Simulation summary

| Formula | Space group | Method | Remark | Result |
|---|---|---|---|---|
| TmAgP2Se6 | P-31c | r2SCAN+rVV10 shifted to the HSE06 gap | 4f levels left out | calculated optical absorption onset relative to Eg 0.16 eV; E_onset (direct absorption, α = 10/μm) 2.97 eV; linear absorption coefficient (direct transitions, 589 nm) 0.00 per μm; ideal solar cell efficiency η (thickness L = 0.5 μm, direct absorption) 9.2 % |
| CaMgSr | Pnma | DFT-r2SCAN | - | density of states at the Fermi energy 1.15 per eV per atom |
| CrF6Li2Sn | P1 | r2SCAN+U | - | volume 13.1 Å³/atom |
| AuGa3Y3 | C2/m | DFT-r2SCAN | - | real part of the dielectric constant at a wavelength of 633 nm -0.50; imaginary dielectric function ε2(633 nm) 14 |